Calculated properties

At the r2SCAN level, Al4CuGaSe8 [P-42m, #111] shows a formation energy from the elements of -0.87 eV per atom.